First-principles data

* K2TaO3(OH) (Cm): DFT (r2SCAN) calculated density 5.04 g/cm³, atomization energy per atom 5.28 eV atom⁻¹
* Mg2V2O7 (C2/m): DFT (r2SCAN) formation energy -2.77 eV atom⁻¹; vs experiment: Mg2V2O7 (phase not stated): formation enthalpy -2842.2 kJ/mol (298 K)